{"formula": "La5NiGe2", "sg": "No. 55", "xc": "r2SCAN", "Ge quadrupolar coupling constant C_Q (absolute value) [MHz]": 18.5, "highest pure quadrupole resonance frequency of germanium [MHz]": 2.96}
{"formula": "La2NiP2", "sg": "P63/mmc", "xc": "r2SCAN", "Ni quadrupolar coupling constant C_Q (absolute value) [MHz]": 27.0, "highest pure quadrupole resonance frequency of nickel [MHz]": 13.5}
{"formula": "KNa2RhH6", "sg": "No. 164", "xc": "r2SCAN", "H quadrupolar coupling constant C_Q (absolute value) [MHz]": 0.070, "highest pure quadrupole resonance frequency of hydrogen [MHz]": 0.056}
{"formula": "SrCaPbBr6", "sg": "No. 102", "xc": "r²SCAN+rVV10", "Ca quadrupolar coupling constant C_Q (absolute value) [MHz]": 0.632, "highest pure quadrupole resonance frequency of calcium [MHz]": 0.133, "electric field gradient (EFG) V_zz at lead nuclei [×10²¹ V/m²]": -3.71, "Pb quadrupolar asymmetry parameter η_Q": 0.74}
{"formula": "SrIr2As2", "sg": "No. 139", "xc": "r2SCAN", "As quadrupolar coupling constant C_Q (absolute value) [MHz]": 40.9, "highest pure quadrupole resonance frequency of arsenic [MHz]": 20.5}
{"formula": "C13H13ClN2O", "sg": "No. 2", "xc": "r²SCAN+rVV10", "Cl quadrupolar coupling constant C_Q (absolute value) [MHz]": 2.56, "highest pure quadrupole resonance frequency of chlorine [MHz]": 1.39}
{"formula": "BaMg2Au", "sg": "Cmcm", "xc": "r2SCAN", "Mg quadrupolar coupling constant C_Q (absolute value) [MHz]": 5.93, "highest pure quadrupole resonance frequency of magnesium [MHz]": 1.70}
{"formula": "VNi6Cu2", "sg": "No. 189", "xc": "r2SCAN", "Cu quadrupolar coupling constant C_Q (absolute value) [MHz]": 1.80, "highest pure quadrupole resonance frequency of copper [MHz]": 0.899}
{"formula": "CsLuCoSe3", "sg": "No. 63", "xc": "r²SCAN+rVV10", "Lu quadrupolar coupling constant C_Q (absolute value) [MHz]": 633, "highest pure quadrupole resonance frequency of lutetium [MHz]": 135, "electric field gradient (EFG) V_zz at cobalt nuclei [×10²¹ V/m²]": 1.18, "Co quadrupolar asymmetry parameter η_Q": 0.95, "Co quadrupolar coupling constant C_Q (absolute value) [MHz]": 12.0, "highest pure quadrupole resonance frequency of cobalt [MHz]": 2.33}
{"formula": "C4H4N2O2", "sg": "No. 61", "xc": "r²SCAN+rVV10", "N quadrupolar coupling constant C_Q (absolute value) [MHz]": 3.64, "highest pure quadrupole resonance frequency of nitrogen [MHz]": 2.86}
{"formula": "Ca2ScPt3Si4", "sg": "No. 115", "xc": "r2SCAN", "Sc quadrupolar coupling constant C_Q (absolute value) [MHz]": 6.12, "highest pure quadrupole resonance frequency of scandium [MHz]": 1.31}
{"formula": "V2AlN", "sg": "P63/mmc", "xc": "r2SCAN", "Al quadrupolar coupling constant C_Q (absolute value) [MHz]": 12.9, "highest pure quadrupole resonance frequency of aluminum [MHz]": 3.88, "electric field gradient (EFG) V_zz at nitrogen nuclei [×10²¹ V/m²]": 0.35, "N quadrupolar asymmetry parameter η_Q": 0.44, "N quadrupolar coupling constant C_Q (absolute value) [MHz]": 0.175, "highest pure quadrupole resonance frequency of nitrogen [MHz]": 0.150}